Calculated properties

rev-vdW-DF2//r2SCAN+rVV10 predicts that the etch step HBr(g) → Br (on 3 Co) + H (on 3 Co) (HBr breaking its H-Br bond) on bare Co(0001) (0.84 nm² cell) (remark: not checked against measurements) has a reaction energy (from the separated reactants to the product) of -2.14 eV. optB88-vdW//rev-vdW-DF2 predicts that the reaction Ti(N(CH3)2)3(Cp)* → Ti(N(CH3)2)3* + (Cp)* on Al-terminated Al3Ti(110) (remark: this method puts whole depositions too far uphill) has a reaction energy (each species adsorbed separately) of -0.84 eV. r2SCAN+rVV10 predicts that the reaction O-H* + MoCp2H2 → O-MoH(C5H5)2* + H2 (MoCp2H2 = bis(cyclopentadienyl)dihydridomolybdenum) on amorphous TiO2 with 4.1 OH per nm² (1.46 nm² cell) (remark: not checked against measurements; one patch of a glass that a learned potential made) has a reaction energy (from the separated reactants to the adsorbed products) of -0.48 eV, a reaction energy (from the separated reactants to the separated products) of -0.42 eV and a desorption energy of the gaseous product of 0.06 eV. rev-vdW-DF2//r2SCAN+rVV10 gives the reaction RuCp2 → C10H9Ru* + H* (by C-H scission, on the surface's metal atoms; RuCp2 = bis(cyclopentadienyl)ruthenium) at a full inhibitor layer of pyridine (bound by pyridine → C5H4N* + ½ H2; 4.5 per nm²), less one molecule per cell, on bare TiN(100) (1.78 nm² cell) (remark: not checked against measurements; other bonds change too; the inhibitors move aside, over an unknown barrier) a reaction energy (from the separated reactants to the adsorbed products) of 1.58 eV. RPBE//rev-vdW-DF2 gives the reaction AlCl* + H* → Al* + HCl* on Ru(0001) (remark: this method puts whole depositions too far uphill) a reaction energy (each species adsorbed separately) of 2.38 eV. optB88-vdW//rev-vdW-DF2 gives C2H5(ads) → CH3(ads) + CH2(ads) on Si-terminated t-MoSi2(112) (remark: not checked against measurements) a reaction energy (each species adsorbed separately) of 0.00 eV. RPBE//rev-vdW-DF2 predicts that the surface reaction hfac(ads) + H2O2(ads) → Hhfac(ads) + OOH(ads) on Ir(111) (Hhfac: hexafluoroacetylacetone (enol), hfac: hexafluoroacetylacetonate) (remark: not checked against measurements) has a reaction energy (each species adsorbed separately) of -0.07 eV. ωB97M-V//r2SCAN+rVV10 gives the reaction BuSH → SBu* + H* (by S-H scission; BuSH = butanethiol) on a-WO3 with 4.1 OH/nm² (W native oxide model) (surface cell area 1.46 nm²) (remark: not checked against measurements; one patch of a glass that a learned potential made) a reaction energy (from the separated reactants to the adsorbed products) of -0.31 eV. r2SCAN+rVV10//rev-vdW-DF2 gives the reaction SiIOH* → OH* + SiI* on Si-terminated tetragonal WSi2(112) (remark: not checked against measurements) a reaction energy (each species adsorbed separately) of -0.30 eV. RPBE//rev-vdW-DF2 predicts that SiH2F(ads) → SiHF(ads) + H(ads) on the Mo(110) surface (remark: not checked against measurements) has a reaction energy (each species adsorbed separately) of -0.37 eV. optB88-vdW//r2SCAN+rVV10 predicts that the reaction Si(nBu)(OH)3 → Si(nBu)(OH)2* + OH* (Si(nBu)(OH)3 = butyltrihydroxysilane) on amorphous HfO2 film surface with an areal OH density of 6.7/nm² (surface cell area 1.19 nm²) (remark: not checked against measurements; one patch of a glass that a learned potential made; other bonds change too) has a reaction energy (from the separated reactants to the adsorbed products) of -1.14 eV. optB88-vdW//rev-vdW-DF2 predicts that the CHNH* fragmentation step giving CH* + NH* on a HfN(100) slab with an Hf/N mixed termination (remark: not checked against measurements; the program warned about an electronic state) has a reaction energy (each species adsorbed separately) of 1.00 eV. r2SCAN+rVV10//rev-vdW-DF2 gives the reaction Al(CH3CH(CH2)CH3)(Cp)* → Al(Cp)* + CH3CH(CH2)CH3* on Al-terminated Al3Ta(110) (remark: this method puts whole depositions too far uphill) a reaction energy (each species adsorbed separately) of 0.28 eV. r2SCAN+rVV10//rev-vdW-DF2 gives CH3N(C)CH3* dissociation into N(CH3)2* and C* on the Al/Rh-terminated RhAl(110) surface (remark: not checked against measurements) a reaction energy (each species adsorbed separately) of 1.37 eV. RPBE//rev-vdW-DF2 predicts that cyclo[CH2CH2CH2CH2CH2](ads) → cyclo[CH2CH2CH2CH2CH](ads) + H(ads) on the Ni-terminated (100) surface of δ-Ni2Si, indexed with b < a < c (remark: not checked against measurements) has a reaction energy (each species adsorbed separately) of 0.59 eV. HSE06-D3(BJ)//r2SCAN+rVV10 predicts that the reaction [C4H9O3P]H* + Ru(EtCp)(dmpd) → [C4H9O3P]Ru(EtCp)* + Hdmpd (Ru(EtCp)(dmpd) = (2,4-dimethylpentadienyl)(ethylcyclopentadienyl)ruthenium) at a full inhibitor layer of butylphosphonic acid (bound by BuPO3H2 + OH* → PC4H10O3* + H2O; 3.4 per nm²), less one molecule per cell, on amorphous SiO2 film surface with an areal OH density of 4.1/nm² (surface cell area 1.45 nm²) (remark: not checked against measurements; one patch of a glass that a learned potential made; the slab has a lower form) has a reaction energy (from the separated reactants to the adsorbed products) of -0.91 eV and a reaction energy (from the separated reactants to the separated products) of 0.73 eV. RPBE//rev-vdW-DF2 predicts that the rearrangement of adsorbed Ta(NH3)I4 to adsorbed Ta(NH2)(HI)I3 on the N-terminated (10-11) surface of ε-TaN (remark: this method puts whole depositions too far uphill) has a reaction energy (each species adsorbed separately) of 1.20 eV. r2SCAN+rVV10//rev-vdW-DF2 predicts that SiICH2CHCH2* decomposition to CH2CHCH2* + SiI* on an Si-terminated IrSi(011) slab with axes labelled so that b < a < c (remark: not checked against measurements; an adsorbate has partly split) has a reaction energy (each species adsorbed separately) of 0.41 eV. HSE06-D3(BJ)//r2SCAN+rVV10 gives the reaction O-H* + PH2(tBu) → O-PH(tBu)* + H2 (PH2(tBu) = (tert-butyl)phosphine) on amorphous Al2O3 film surface with an areal OH density of 7.2/nm² (surface cell area 1.11 nm²) (remark: not checked against measurements; one patch of a glass that a learned potential made; the slab has a lower form) a reaction energy (from the separated reactants to the adsorbed products) of -0.58 eV, a reaction energy (from the separated reactants to the separated products) of -0.50 eV and a desorption energy of the gaseous product of 0.08 eV. optB88-vdW//rev-vdW-DF2 gives the NH* + O* → OH* + N* step on the Si-terminated (111) facet of CoSi2 (remark: not checked against measurements; the surface itself rearranges) a reaction energy (each species adsorbed separately) of 0.42 eV. HSE06-D3(BJ)//r2SCAN+rVV10 gives the reaction Si-H* + HfCl4 → Si-HfCl3* + HCl on Si(100)-(2×1), with one H on each dimer atom (1.18 nm² cell) (remark: not checked against measurements) a reaction energy (from the separated reactants to the adsorbed products) of 0.72 eV, a reaction energy (from the separated reactants to the separated products) of 1.11 eV and a desorption energy of the gaseous product of 0.40 eV. RPBE//rev-vdW-DF2 gives the conversion of surface-bound RhCl(PF3)2 and AlH2 into surface-bound Rh(PF3)2 and AlH2Cl on Rh(111) (remark: this method puts whole depositions too far uphill; a bond is so stretched that an adsorbate may be little more than its pieces) a reaction energy (each species adsorbed separately) of -1.22 eV. optB88-vdW//rev-vdW-DF2 gives *SiIOCH(CH3)2 → *SiOCH(CH3)2 + *I on C54-TiSi2(111) (Si-terminated) (remark: not checked against measurements) a reaction energy (each species adsorbed separately) of 0.11 eV. r2SCAN+rVV10//rev-vdW-DF2 predicts that the reaction CCCC* → CCC* + C* on Si-terminated Mo3Si(110) (remark: not checked against measurements) has a reaction energy (each species adsorbed separately) of 1.06 eV. RPBE//r2SCAN+rVV10 predicts that the reaction CH3* + H* → CH4(g) (recombinative desorption) at neighbouring atoms of two dimers in one row (Si-CH3 and Ge-H) on Si(001) 2×1 surface without co-adsorbates (2.36 nm² supercell) (remark: not checked against measurements) has a reaction energy (to the separated products) of 0.49 eV, a reaction energy (to the adsorbed products, before desorption) of 0.57 eV and a desorption energy of the gaseous product of -0.08 eV. RPBE//rev-vdW-DF2 predicts that the reaction H2* → 2 H* on Al-terminated RuAl(100) (remark: not checked against measurements) has a reaction energy (each species adsorbed separately) of -0.33 eV. RPBE//r2SCAN+rVV10 gives the ligand transfer F* + BCl3 → Cl* + BFCl2, which hands Cl to a top Ga atom (originally bonded to 3 F and 2 O; already with 1 Cl in place of as many F) on F-terminated β-Ga2O3(010) (11.6 F/nm²) (1.37 nm² supercell) (remark: not checked against measurements; the ligand ends on another atom; the surface is metastable, as it has a lower form) a reaction energy (from the separated reactants to the separated products) of -0.73 eV. rev-vdW-DF2//r2SCAN+rVV10 predicts that the reaction O-H* + Hf(NMe2)4 → O-Hf(NMe2)3* + HNMe2 (Hf(NMe2)4 = tetrakis(dimethylamido)hafnium) at a full inhibitor layer of aniline (bound by aniline + OH* → C6H6N* + H2O; 2.7 per nm²), less one molecule per cell, on a-MoO3 surface (4.1 OH nm⁻²) representing the native oxide of molybdenum (surface cell area 1.46 nm²) (remark: not checked against measurements; one patch of a glass that a learned potential made) has a reaction energy (from the separated reactants to the adsorbed products) of -2.67 eV and a reaction energy (from the separated reactants to the separated products) of -1.80 eV. HSE06-D3(BJ)//r2SCAN+rVV10 predicts that the reaction N-H* + Mo(NMe2)4 → N-Mo(NMe2)3* + HNMe2 (Mo(NMe2)4 = tetrakis(dimethylamido)molybdenum) on AlN(0001), with NH2 on three in four of the top Al atoms and NH3 on the rest (1.00 nm² cell) (remark: not checked against measurements; the polar slab has an unscreened field) has a reaction energy (from the separated reactants to the separated products, with the surface annealed) of -0.38 eV. RPBE//rev-vdW-DF2 predicts that the reaction SiH2CH2CHCH2* → CH2CHCH2* + SiH2* on Si-terminated PtSi(011) (axes b < a < c) (remark: not checked against measurements) has a reaction energy (each species adsorbed separately) of 0.19 eV. r2SCAN+rVV10//rev-vdW-DF2 gives the reaction Ru(cyclo[CCHCHCHCH])* → Ru* + cyclo[CCHCHCHCH]* on Ru/Si-terminated CsCl-type RuSi(110) (remark: this method puts whole depositions too far uphill) a reaction energy (each species adsorbed separately) of 1.18 eV. r2SCAN+rVV10 predicts that the reaction O-H* + CoCp2 → O-Co(C5H5)* + CpH (CoCp2 = bis(cyclopentadienyl)cobalt) on Cu2O(100) with 5.6 bridging OH per nm² (a model of copper's native oxide) (1.43 nm² cell) (remark: not checked against measurements; its electronic state is in doubt) has a reaction energy (from the separated reactants to the separated products) of 0.34 eV and a desorption energy of the gaseous product of 0.54 eV.